Computed values

| Compound | Case | Theory | Remark | Smallest of the three pseudocubic lattice parameters [angstrom] | Pseudocubic lattice parameter bpc, with apc ≤ bpc ≤ cpc [angstrom] | Longest pseudocubic lattice parameter [angstrom] |
|---|---|---|---|---|---|---|
| Er-substituted m-phase Hf0.5Zr0.5O2 (P21/c) with an Er cation fraction of 6.25% and a compensating O-vacancy fraction of 1.56% | lattice-matched to the polar phase's (001) plane under 0% biaxial strain, own minimum-energy orientation, cation disorder from a single Hf15Zr15Er2O63 SQS | DFT (LDA) | not checked against measurements | 5.011 | 5.206 | 5.249 |
| tetragonal polymorph of ZrO2 (P42/nmc) with titanium replacing 12.5% of the host cations | lattice-matched to the polar phase's (111) plane under -2% biaxial strain, own minimum-energy orientation, cation disorder from a single Zr28Ti4O64 SQS | DFT-r2SCAN | not checked against measurements; the tetragonal cell is distorted, and is tetragonal only on average | 5.058 | 5.066 | 5.252 |
| antipolar Pbca phase of ZrO2 with Fe substituted on 6.25% of the cation sites and 1.56% of the O sites vacant for charge compensation | fully relaxed Zr30Fe2O63 supercell, one special quasi-random structure | DFT-PBEsol | not checked against measurements | 5.016 | 5.074 | 5.229 |
| antipolar o-HfO2 (Pbca) containing 12.5% Al and 6.25% Ge on a cation basis plus compensating V_O on 3.12% of the O sublattice | fully relaxed Hf26Al4Ge2O62 supercell, one special quasi-random structure | r2SCAN+rVV10 | not checked against measurements | 4.986 | 5.024 | 5.131 |
| t-Hf0.5Zr0.5O2:Y (P42/nmc) with 12.5% Y on the cation sublattice and 3.12% charge-compensating V_O on the O sublattice | lattice-matched to the polar phase's (001) plane under -2% biaxial strain, own minimum-energy orientation, cation disorder from a single Hf14Zr14Y4O62 SQS | DFT-PBEsol | not checked against measurements; the tetragonal cell is distorted, and is tetragonal only on average | 4.971 | 5.141 | 5.166 |
| N-doped m-HfO2 (P21/c), 9.38% of anion sites substituted, with 4.69% compensating O vacancies | no external stress, supercell composition Hf32O55N6 | DFT (LDA) | not checked against measurements | 5.066 | 5.113 | 5.220 |
| Hf0.25Zr0.75O2 in the centrosymmetric, antipolar orthorhombic Pbca structure | fully relaxed Zr24Hf8O64 supercell, one special quasi-random structure | DFT (LDA) | - | 4.977 | 5.023 | 5.202 |
| La-substituted m-phase ZrO2 (P21/c) with a La cation fraction of 6.25% and a compensating O-vacancy fraction of 1.56% | lattice-matched to the polar phase's (111) plane under +1% biaxial strain, own minimum-energy orientation, cation disorder from a single Zr30La2O63 SQS | DFT-r2SCAN | not checked against measurements | 5.004 | 5.162 | 5.351 |
| ZrO2:Ge (6.25 cat%) in the monoclinic P21/c phase | lattice-matched to the polar phase's (001) plane under +1% biaxial strain, own minimum-energy orientation, cation disorder from a single Zr30Ge2O64 SQS | DFT-r2SCAN | not checked against measurements | 5.104 | 5.163 | 5.372 |
| Ce-doped antipolar orthorhombic Pbca ZrO2 with 6.25% of the cation sites occupied by Ce | lattice-matched to the polar phase's (111) plane under -3% biaxial strain, own minimum-energy orientation, cation disorder from a single Zr30Ce2O64 SQS | DFT-r2SCAN | not checked against measurements | 5.030 | 5.070 | 5.229 |
| Hf0.5Zr0.5O2:Ge (6.25 cat%) in the monoclinic P21/c phase | fully relaxed Hf15Zr15Ge2O64 supercell, one special quasi-random structure | DFT-r2SCAN | not checked against measurements | 5.119 | 5.144 | 5.346 |
| polar orthorhombic (Pca21) ZrO2 with Ca on 3.12% of the cation sites and compensating vacancies on 1.56% of the O sites | clamped to the polar phase's (111) plane at +1% biaxial strain, in its own lowest orientation, one quasi-random Zr31CaO63 cell | DFT-PBEsol | not checked against measurements | 5.076 | 5.104 | 5.281 |
| t-ZrO2:Y (P42/nmc) with 6.25% Y on the cation sublattice and 1.56% charge-compensating V_O on the O sublattice | lattice-matched to the polar phase's (111) plane under -1% biaxial strain, own minimum-energy orientation, cation disorder from a single Zr30Y2O63 SQS | DFT-PBEsol | not checked against measurements | 5.068 | 5.079 | 5.166 |
| Hf0.5Zr0.5O2 (Pca2₁) doped with Ti at 6.25% of the cation sublattice | lattice-matched to the polar phase's (111) plane under -3% biaxial strain, own minimum-energy orientation, cation disorder from a single Hf15Zr15Ti2O64 SQS | DFT-PBEsol | not checked against measurements | 4.972 | 4.986 | 5.162 |
| monoclinic (P21/c) Hf0.5Zr0.5O2 with Si on 6.25% of the cation sites | clamped to the polar phase's (001) plane at -2% biaxial strain, in its own lowest orientation, one quasi-random Hf15Zr15Si2O64 cell | r2SCAN+rVV10 | not checked against measurements; the monoclinic phase is strongly distorted | 4.922 | 5.188 | 5.404 |
| Mn-substituted m-phase Hf0.5Zr0.5O2 (P21/c) with a Mn cation fraction of 6.25% and a compensating O-vacancy fraction of 3.12% | fully relaxed Hf15Zr15Mn2O62 supercell, one special quasi-random structure | r2SCAN+rVV10 | not checked against measurements | 5.119 | 5.195 | 5.284 |
| tetragonal (P42/nmc) ZrO2 co-doped with 3.12 at.% Ga and 3.12 at.% Nb (cation basis) | fully relaxed Zr30GaNbO64 supercell, one special quasi-random structure | DFT-HSE06 | not checked against measurements | 5.066 | 5.068 | 5.211 |
| tetragonal (P42/nmc) HfO2 with Ba on 3.12% of the cation sites and compensating vacancies on 1.56% of the O sites | clamped to the polar phase's (111) plane at 0% biaxial strain, in its own lowest orientation, one quasi-random Hf31BaO63 cell | r2SCAN+rVV10 | not checked against measurements; the tetragonal cell is distorted, and is tetragonal only on average | 5.092 | 5.098 | 5.118 |
| Y-doped polar orthorhombic Hf0.5Zr0.5O2 (Pca2₁) with Y on 6.25% of cation sites and charge-compensating vacancies on 1.56% of O sites | lattice-matched to the polar phase's (111) plane under -1% biaxial strain, own minimum-energy orientation, cation disorder from a single Hf15Zr15Y2O63 SQS | DFT-PBEsol | not checked against measurements | 5.043 | 5.069 | 5.225 |
| Si-doped antipolar orthorhombic Pbca HfO2 with 3.12% of the cation sites occupied by Si | fully relaxed Hf31SiO64 supercell, one special quasi-random structure | r2SCAN+rVV10 | not checked against measurements | 4.980 | 5.045 | 5.203 |
| Hf0.5Zr0.5O2:Ce (6.25 cat%) in the monoclinic P21/c phase | fully relaxed Hf15Zr15Ce2O64 supercell, one special quasi-random structure | DFT (LDA) | - | 5.097 | 5.181 | 5.252 |
| Zr-doped m-HfO2 (P21/c, 50% of cation sites) with layer-by-layer dopant filling of adjacent cation planes normal to the polar phase's c axis | no external stress, supercell composition Hf16Zr16O64 | DFT-HSE06 | - | 5.138 | 5.186 | 5.312 |
| antipolar o-HfO2 (Pbca) containing 6.25% Gd and 3.12% Si on a cation basis plus compensating V_O on 1.56% of the O sublattice | fully relaxed Hf29Gd2SiO63 supercell, one special quasi-random structure | DFT-r2SCAN | not checked against measurements | 5.037 | 5.092 | 5.233 |
| non-polar orthorhombic HfO2 (space group Pbcn) doped with 6.25 cat.% Al and charge-balanced by oxygen vacancies on 1.56% of oxygen sites | lattice-matched to the polar phase's (111) plane under +1% biaxial strain, own minimum-energy orientation, cation disorder from a single Hf30Al2O63 SQS | r2SCAN+rVV10 | not checked against measurements | 4.969 | 5.129 | 5.483 |
| Sc-substituted m-phase Hf0.5Zr0.5O2 (P21/c) with a Sc cation fraction of 12.5% and a compensating O-vacancy fraction of 3.12% | lattice-matched to the polar phase's (001) plane under +2% biaxial strain, own minimum-energy orientation, cation disorder from a single Hf14Zr14Sc4O62 SQS | DFT-r2SCAN | not checked against measurements | 5.155 | 5.157 | 5.339 |
| HfO2 (Pbcn, No. 60) with Sn substituting on 6.25% of the cation sites plus uncompensated vacancies on 3.12% of the O sublattice | fully relaxed Hf30Sn2O62 supercell, one special quasi-random structure | DFT-PBEsol | not checked against measurements | 4.910 | 5.197 | 5.697 |
| antipolar orthorhombic (Pbca) HfO2 with Si on 6.25% of the cation sites | clamped to the polar phase's (001) plane at -1% biaxial strain, in its own lowest orientation, one quasi-random Hf30Si2O64 cell | r2SCAN+rVV10 | not checked against measurements | 4.938 | 5.043 | 5.217 |
| tetragonal (P42/nmc) Hf0.5Zr0.5O2 with Ca on 9.38% of the cation sites and compensating vacancies on 4.69% of the O sites | stress-free, one quasi-random Zr15Hf14Ca3O61 cell | DFT-r2SCAN | not checked against measurements; the tetragonal cell is distorted, and is tetragonal only on average; nearer to cubic than to tetragonal | 5.124 | 5.133 | 5.139 |
| Zr:HfO2, tetragonal P42/nmc, 25% cation-site substitution, dopants ordered into adjacent cation planes in turn perpendicular to the polar-phase b axis | no external stress, supercell composition Hf24Zr8O64 | DFT-HSE06 | - | 5.062 | 5.062 | 5.190 |
| Pbca-phase HfO2:Si (Si on 3.12% of cation sites) containing uncompensated vacancies on 1.56% of O sites | fully relaxed Hf31SiO63 supercell, one special quasi-random structure | r2SCAN+rVV10 | not checked against measurements | 4.985 | 5.057 | 5.224 |
| monoclinic (P21/c) Hf0.5Zr0.5O2 with Ga on 6.25% of the cation sites and compensating vacancies on 1.56% of the O sites | clamped to the polar phase's (111) plane at -1% biaxial strain, in its own lowest orientation, one quasi-random Hf15Zr15Ga2O63 cell | r2SCAN+rVV10 | not checked against measurements; the monoclinic phase is strongly distorted | 5.054 | 5.132 | 5.338 |
| Ca-doped polar orthorhombic HfO2 (Pca2₁) with Ca on 3.12% of cation sites and charge-compensating vacancies on 1.56% of O sites | lattice-matched to the polar phase's (001) plane under 0% biaxial strain, own minimum-energy orientation, cation disorder from a single Hf31CaO63 SQS | r2SCAN+rVV10 | not checked against measurements | 5.021 | 5.063 | 5.235 |